Simulation summary

r²SCAN+rVV10 run on monoclinic C2H10Li2N2O8S2 in C2/c, monoclinic finished: root-mean-square displacement of Li along one axis at 298 K = 0.125 angstrom, root-mean-square displacement of C along one axis at 298 K = 0.130 angstrom, root-mean-square displacement of O along one axis at 298 K = 0.129 angstrom, root-mean-square displacement of N along one axis at 298 K = 0.123 angstrom, root-mean-square displacement of H along one axis at 298 K = 0.188 angstrom, root-mean-square displacement of S along one axis at 298 K = 0.100 angstrom
r2SCAN run on rhombohedral Ba7Al(BO3)6 in R-3, rhombohedral finished: root-mean-square displacement of Ba along one axis at 298 K = 0.103 angstrom, root-mean-square displacement of Al along one axis at 298 K = 0.082 angstrom, root-mean-square displacement of B along one axis at 298 K = 0.090 angstrom, root-mean-square displacement of O along one axis at 298 K = 0.108 angstrom
r2SCAN run on hexagonal gallium zirconium nitride GaZr4N3 in P63/mmc, hexagonal finished: root-mean-square displacement of Ga along one axis at 298 K = 0.098 angstrom, root-mean-square displacement of Zr along one axis at 298 K = 0.055 angstrom, root-mean-square displacement of N along one axis at 298 K = 0.063 angstrom
r2SCAN run on Fe2SeS3 in Pm finished: root-mean-square displacement of Fe along one axis at 298 K = 0.052 angstrom, root-mean-square displacement of Se along one axis at 298 K = 0.054 angstrom, root-mean-square displacement of S along one axis at 298 K = 0.058 angstrom